Computed values

| Formula | Space group | System | Method | Formation energy [eV] |
|---|---|---|---|---|
| hafnium niobium titanium oxide HfNb2TiO8 | Pmm2 | V_Nb^0 (site 2 of 2), 24-atom supercell, elemental reference states | PBEsol | 5.07 |